a free-standing (112) film of 8 cation layers cut from tetragonal (P42/nmc) HfO2, indexed on a 3.6 × 3.6 × 5.2 Å cell, at +1.5% biaxial strain, bare by one-shot HSE06 on r2SCAN+rVV10 orbitals and geometries (remark: not checked against measurements; it may have no barrier to the lower form; only metastable; the k-mesh can miss a band edge) => E_vac − E_VBM at the surface with the higher E_vac 7.12 eV, ionisation energy on the lower-vacuum-level side 6.33 eV, electron affinity Eea of the termination with the higher vacuum energy 2.16 eV, lower-vacuum-level-side electron affinity 1.37 eV, calculated energy gap (counting any surface states) 4.96 eV
free-standing (101) slab of polar orthorhombic (Pca21) ZrO2 with 8 cation layers, polarization along c, 1 F⁻ adsorbed on the positive surface and 1 H⁺ on the negative surface per 37 Å² cell by one-shot HSE06 on r2SCAN+rVV10 orbitals and geometries (remark: this method missed its lab check; sensitive to the arrangement of H; the k-mesh can miss a band edge) => bulk-referenced ionization potential of the positively polarized surface 7.60 eV, bulk-based ionization potential (IP) of the negative polar face 6.94 eV
free-standing (111) slab of polar orthorhombic (Pca21) Hf0.5Zr0.5O2 with 3 cation layers, polar direction c, Hf/Zr/Hf/Zr plane sequence, per 45 Å² cell the positive face gains 1 F⁻ and the negative face has as many O replaced with F by HSE06 on r2SCAN+rVV10 geometries (remark: not checked against measurements; the k-mesh can miss a band edge) => ionisation energy EI on the P+ side 8.13 eV, E_vac − E_VBM at the negative polar surface 7.70 eV, electron affinity of the positive polar surface 2.71 eV, electron affinity E_vac − EC on the side with negative bound polarization charge 2.28 eV, calculated energy gap (counting any surface states) 5.42 eV